When a neutral S vacancy (site 3 of 3) in Ca6S5 (C2/m) (33-atom cell, S-rich) is calculated with PBEsol, the formation energy is 4.7 eV.
When a neutral Cd-on-Zn antisite (site 3 of 5) in CdZn5SeTe5 (Cm) (36-atom cell, from the pure elements) is calculated with r2SCAN (remark: doubtful: it includes the strain energy of another functional's geometry), the formation energy is 0.3 eV.
We ran PET-OMat-S (machine-learned potential) on a neutral Y-on-Zn antisite in Y8IrZn2 (P-1) (33-atom cell, from the pure elements) and found that its formation energy is 1.6 eV.
When a neutral Zr vacancy (site 2 of 3) in Zr6CrN7 (R-3m) (42-atom cell, from the pure elements) is calculated with PBEsol (remark: doubtful: it relaxed to a cell whose proportions differ from the given one's by over 8%), the formation energy is 3.5 eV.
We ran PBEsol on a neutral aluminum vacancy (6-fold site) in SrLa2Ag2Al7 (C2/m, No. 12) (36-atom supercell, referenced to the pure elements) and found that its formation energy is 2.1 eV.
When the neutral bromine self-interstitial in Ca2HgBr6 (C2/m, No. 12) (27-atom supercell, referenced to the pure elements) is calculated with r²SCAN+D3(BJ) (remark: doubtful), the formation energy is 1.0 eV.
When the neutral sulfur self-interstitial in ordered Hg0.75Zn0.25S (P-43m, No. 215) (32-atom supercell, referenced to the pure elements) is calculated with r²SCAN+SOC (remark: doubtful: it includes the strain energy of another functional's geometry), the formation energy is 1.4 eV.
When a neutral Se-on-Ga antisite (next to 1 Al and 3 Te) in GaAlTeSe (P3m1) (48-atom cell, from the pure elements) is calculated with r²SCAN+D4 (remark: doubtful: it includes the strain energy of another functional's geometry), the formation energy is 1.8 eV.
We ran PBEsol on a neutral iridium vacancy in iridium monoboride (IrB) (P63/mmc, No. 194) (32-atom cell, Ir-rich growth conditions) and found that its formation energy is 2.2 eV.
When a neutral oxygen vacancy (next to 1 Sc and 1 Ti) in Ba3ScTi2O9 (P-3m1, No. 164) (30-atom supercell, referenced to the pure elements) is calculated with PBEsol, the formation energy is 0.4 eV.
We ran r²SCAN+D3(BJ)-ATM on a neutral K interstitial in CsKSiH6 (F-43m) (72-atom cell, from the pure elements) (remark: doubtful) and found that its formation energy is 0.8 eV.
When a neutral Se-on-Te antisite (next to 1 Cd and 5 Pb) in Pb5CdSe3Te3 (P1) (24-atom cell, from the pure elements) is calculated with r2SCAN (remark: doubtful: it includes the strain energy of another functional's geometry), the formation energy is -0.4 eV.
When a neutral interstitial hydrogen atom in Hf3Zr4N7 (C2/m, No. 12) (42-atom supercell, referenced to the pure elements) is calculated with HSE06 (remark: doubtful: it includes the strain energy of another functional's geometry), the formation energy is 1.3 eV.
We ran r2SCAN on a neutral zinc antisite on the germanium site in Zn2SiGeP4 (I-4, No. 82) (40-atom supercell, referenced to the pure elements) and found that its formation energy is 1.3 eV.
When a neutral zirconium vacancy in ZrVO4 (C2/m, No. 12) (36-atom supercell, referenced to the pure elements) is calculated with r2SCAN (remark: doubtful: two programs disagree under PBEsol), the formation energy is 8.9 eV.
When a neutral nickel antisite on the platinum site in Fe3PtNi4 (Pmmm, No. 47) (32-atom supercell, referenced to the pure elements) is calculated with r2SCAN, the formation energy is 0.2 eV.
We ran MACE-MPA-0 (machine-learned potential) on a neutral Y vacancy in Y2PdCu3Ga4 (P-4m2) (30-atom cell, from the pure elements) and found that its formation energy is 3.5 eV.
We ran SevenNet-0 (machine-learned potential) on a neutral scandium vacancy (next to 3 S) in Sc8PTe3S3 (R-3m, No. 166) (30-atom supercell, referenced to the pure elements) and found that its formation energy is 1.1 eV.
When a neutral tellurium vacancy (next to 2 Hf and 1 Ti) in a sheet of Hf2ZrTiTe8 (36-atom supercell, referenced to the pure elements) is calculated with TM (remark: doubtful: it includes the strain energy of another functional's geometry), the formation energy is 2.3 eV.
When a neutral oxygen vacancy in Hf6O (P-31m, No. 162) (28-atom cell, Hf-rich growth conditions) is calculated with r²SCAN+D3(BJ)-ATM, the formation energy is 0.1 eV.
We ran r2SCAN on a neutral tellurium antisite on the gallium site in BaGa2Se2Te2 (Cccm, No. 66) (42-atom supercell, referenced to the pure elements) (remark: doubtful) and found that its formation energy is 3.1 eV.
When a neutral Sb-on-Sc antisite in ScHfSb (P4/nmm) (24-atom cell, from the pure elements) is calculated with r²SCAN+SOC, the formation energy is 2.9 eV.
We ran r2SCAN on a neutral nitrogen vacancy (site 6 of 8) in YSc6InN8 (R3m, No. 160) (48-atom supercell, referenced to the pure elements) and found that its formation energy is 2.2 eV.
We ran PET-OMat-S (machine-learned potential) on a neutral Te-on-Pd antisite (next to 2 Sb and 4 Te) in Pd2SbTe3 (P-3) (36-atom cell, from the pure elements) and found that its formation energy is 1.3 eV.
When a neutral indium vacancy in MnCo4In (F-43m, No. 216) (24-atom supercell, referenced to the pure elements) is calculated with PBEsol, the formation energy is 2.8 eV.
When a neutral ruthenium vacancy in LiSc2RuO6 (P21/c, No. 14) (40-atom supercell, referenced to the pure elements) is calculated with SevenNet-0 (machine-learned potential) (remark: not the ground state), the formation energy is 5.7 eV.
We ran PET-OMat-S (machine-learned potential) on a neutral Sn vacancy in MnFe2Sn (R-3m) (32-atom cell, from the pure elements) and found that its formation energy is 0.9 eV.
When a neutral Pb vacancy (site 1 of 3) in Pb3Sn3Se2Te4 (Cm) (36-atom cell, from the pure elements) is calculated with r²SCAN+rVV10 (remark: doubtful), the formation energy is 1.2 eV.
When a neutral C vacancy in Ti5Al2CN2 (R-3m) (40-atom cell, from the pure elements) is calculated with optPBE-vdW (remark: doubtful: it includes the strain energy of another functional's geometry), the formation energy is 3.0 eV.
We ran PET-OMat-S (machine-learned potential) on a neutral interstitial carbon atom in TaNi (P4/mmm, No. 123) (32-atom cell, Ni-rich growth conditions) and found that its formation energy is 0.7 eV.
We ran PET-OMAD-S (machine-learned potential) on a neutral yttrium vacancy in YIn3N4 (Pm-3m, No. 221) (32-atom supercell, referenced to the pure elements) and found that its formation energy is 9.6 eV.
When a neutral mercury antisite on the zinc site in Hg2Zn2OF6 (Fd-3m, No. 227) (44-atom supercell, referenced to the pure elements) is calculated with HSE06 (remark: doubtful: it includes the strain energy of another functional's geometry), the formation energy is 4.1 eV.